Compound & Space group & Case & Functional & Remark & Result \\
\hline
AuIn & - & slab cut parallel to the (001) plane, around 13 Å in thickness & DFT-HSE06 & doubtful & density of states within about 0.2 eV of the Fermi energy 0.317 states/eV per atom \\
WMo2Si6 & Fmmm & (001) surface, 20.3 Å slab & DFT-HSE06 & - & workfunction 3.94 eV \\
Y4HfRh5 & P4/mmm & (110) surface, 7.0 Å film & DFT-r2SCAN & - & average distance from each atom to its closest neighbor 2.809 Å; separation of the film's two opposite outermost atomic planes 5.065 Å; shortest interatomic distance 2.618 Å \\
CaBSi & P-6m2 & (11-20) surface, 8.8 Å slab & HISS & doubtful: it includes the strain energy of another functional's geometry & surface formation energy 1.59 J/m2 \\
Nb3Rh & Fm-3m & - & DFT-r2SCAN & - & unit cell dimension a 6.442 Å \\
Sc5Rh6Ga & Immm & (001) surface, 6.7 Å slab & DFT-HSE06 & - & density of states within about 0.2 eV of the Fermi energy 0.450 states/eV per atom \\
Rh7Ni & Fm-3m & neutral Rh vacancy (next to 2 Ni and 10 Rh), 32-atom cell & DFT-r2SCAN & - & average outward displacement of the defect's nearest neighbors -0.017 Å; greatest distance moved by any host atom 0.019 Å \\
SrPtZn & P63/mmc & - & PET-OMat-S (machine-learned potential) & - & lowest zone-center optical phonon frequency (negative if imaginary) 51.35 cm-1 \\
Cs2SrMgBr6 & Fm-3m & La_Sr, 14.3% La doping & DFT-PBEsol & doubtful: the moment doesn't fit the electron count, so bands are partly filled on this k-mesh & net magnetic moment of the simulation cell (spin only) 0.750 Bohr magnetons; largest on-site spin moment 0.354 Bohr magnetons \\
MgC2 & P42/mnm & (110) surface, 11.1 Å slab & DFT (LDA) & doubtful: it includes the strain energy of another functional's geometry & surface formation energy 0.93 J/m2 \\
YNiF5 & C2/c & (110) surface, 10.1 Å film & DFT-HSE06 & not the ground state & average distance from each atom to its closest neighbor 2.019 Å; separation of the film's two opposite outermost atomic planes 8.308 Å; shortest interatomic distance 1.892 Å \\
ordered Rb0.5K1.5NaAs & P3m1 & (11-20) surface, 5.3 Å slab & DFT-r2SCAN & - & E_vac − E_CBM 1.88 eV \\
La2NiGa8 & Cmmm & Al_Ga (site 2 of 3), 1 of 24 replaced & DFT-HSE06 & - & density of states within about 0.4 eV of the Fermi energy 0.328 states/eV per atom \\
BaPtGe & P213 & (001) surface, 13.5 Å slab & DFT-PBEsol & - & calculated E_g 0.00 eV \\
ordered InGaS0.5Te2.5 & Cm & (010) surface, 4.2 Å slab & optPBE-vdW & - & E_vac − E_VBM 5.69 eV \\
ordered WS1.75Te0.25 & Pm & Br_S (site 6 of 7), 1 of 28 replaced & r2SCAN+D3(BJ) & - & unit cell dimension a 5.554 Å; lattice parameter b 3.219 Å; lattice parameter c 12.80 Å; mean distance between the dopant and its 3 nearest neighbours 2.636 Å; atomic volume change ΔΩ/Ω_0 0.596 % \\